Simulation summary

At the LDA level, Co4Ni [Immm] shows a net magnetic moment of 1.40 μB/atom. At the r2SCAN+rVV10 level, ordered Fe$_{2}$Sb$_{0.25}$As$_{0.75}$ [I4mm] shows a net magnetic moment of 1.82 μB/atom.